First-principles data

[r2SCAN+rVV10] NaCePdSe₃ (P2₁/m): atomic volume = 25.2 Å³/atom
[r²SCAN] Ti₃GeO (Cmcm): atomic volume = 13.3 Å³/atom
[r²SCAN] La₇YCo₃ (P3m1): atomic volume = 31.8 Å³/atom
[r²SCAN] Y₂CrO₆ (C2/c): Y 4d orbital occupancy per atom = 1.1, occupied Y 4d band center relative to the valence band maximum = -2.16 eV, Cr 3d orbital occupancy per atom = 3.9, occupied Cr 3d band center relative to the valence band maximum = -4.61 eV, O 2p orbital occupancy per atom = 4.8, occupied O 2p band center relative to the valence band maximum = -2.35 eV
[r²SCAN] Ba₂Pd₃PtSb₄ (P-4m2): free-carrier plasma frequency = 3.81 eV, root-mean-square Fermi velocity = 5.00 ×10⁵ m/s, ρλ = 19.3 ×10⁻¹⁶ Ω m², plasma frequency along the direction where it is lowest = 1.50 eV, largest intraband plasma frequency = 4.55 eV, resistivity–mean free path product along the best axis = 13.9 ×10⁻¹⁶ Ω m²
[r2SCAN+rVV10] InPS₄ (P-1): G = 11.9 GPa, E-modulus = 29.8 GPa, Poisson's ratio (μ) = 0.26, calculated density = 3.27 g/cm3, bulk modulus (K) = 17.0 GPa, universal anisotropy factor AU = 2.0; vs experiment: InPS4 (tetragonal, I-4): density 3.177 g/cm³ (calculated from X-ray cell)
[r2SCAN+U] Rb₂CoF₆ (Fm-3m): band-gap shift per unit pressure = -23.7 meV/GPa, calculated volumetric deformation potential of the energy gap = 0.52 eV, calculated volume deformation potential of the minimum direct band gap = 0.46 eV, d ln M/d ln V = 0.09, bulk modulus (K) = 21.9 GPa
[HSE06] LiMn(AsO₄)(CO₃) (P2₁): calculated energy band gap = 3.32 eV